Computed values

We ran r²SCAN on cubic americium mononitride [Fm-3m, No. 225] and found that its E_f is -1.30 eV per atom.
We ran r²SCAN on rhombohedral GaSc2ZnCuO6 [R3m, No. 160] and found that its E_f is -2.58 eV per atom.
When monoclinic In2SiO5 [C2/c, No. 15] is calculated with r2SCAN+rVV10, the E_f is -2.34 eV per atom.
When FeW4(N3)23NF [P1] is calculated with r2SCAN+rVV10, the E_f is 0.49 eV per atom.
We ran r²SCAN on tetragonal ZrMgSb [P4/nmm, No. 129] and found that its E_f is -0.64 eV per atom.
As measured, K2MoO4 (monoclinic, C2/m) has a formation enthalpy of -1499 kJ/mol. We ran r2SCAN+U+rVV10 on K2MoO4 [Fd-3m] and found that its E_f is -2.15 eV per atom.
When monoclinic InBiO4 [P2/c, No. 13] is calculated with r²SCAN, the E_f is -1.30 eV per atom.
We ran PBE0 on tetragonal PaTl3F8 [I4/mcm, No. 140] and found that its E_f is -2.98 eV per atom.
When trigonal NiY2 [P3m1, No. 156] is calculated with PBEsol, the E_f is -0.24 eV per atom.
When trigonal Hf9Sc8SrN18 [P-31m, No. 162] is calculated with r²SCAN, the E_f is -2.02 eV per atom.
When trigonal GaRh3MnSi [P3m1, No. 156] is calculated with r²SCAN, the E_f is -0.72 eV per atom.
We ran r2SCAN+rVV10 on tetragonal AlGeSbO6 [P42nm, No. 102] and found that its E_f is -2.23 eV per atom.
When rhombohedral V2Mn23O50 [R-3, No. 148] is calculated with r2SCAN+U+rVV10, the E_f is -1.81 eV per atom.
We ran HSE06 on orthorhombic calcium thiosilicate [Pnma, No. 62] and found that its E_f is -1.69 eV per atom.
When Co4Rh5Zn [P4/mmm] is calculated with r²SCAN, the E_f is -0.05 eV per atom.
When monoclinic Ir5OsRuW5 [P2/m, No. 10] is calculated with r²SCAN, the E_f is -0.24 eV per atom.
When orthorhombic RuNbB [Pmma, No. 51] is calculated with r²SCAN, the E_f is -0.63 eV per atom.
We ran r²SCAN on hexagonal TaMg2Ag3O6 [P63/mcm, No. 193] and found that its E_f is -2.02 eV per atom.
We ran r²SCAN on tetragonal ZnIrBa [P4/nmm, No. 129] and found that its E_f is -0.22 eV per atom.
When K2Si2O5 (γ) is measured, the formation enthalpy is -593.5 kcal/mol, or -2.86 eV/atom (298 K). We ran r²SCAN on monoclinic dipotassium disilicate [P21/c, No. 14] and found that its E_f is -2.72 eV per atom.
When hexagonal IrLi3 [P-6m2, No. 187] is calculated with r2SCAN+rVV10, the E_f is -0.05 eV per atom.
When monoclinic ordered As2Se1.5S1.5 [Cm, No. 8] is calculated with r2SCAN+rVV10, the E_f is -0.12 eV per atom.
When trigonal Pt2B [P-3m1, No. 164] is calculated with r2SCAN+rVV10, the E_f is -0.17 eV per atom.
We ran r²SCAN on Ce2AsO2 [P63/mmc] and found that its E_f is -2.94 eV per atom.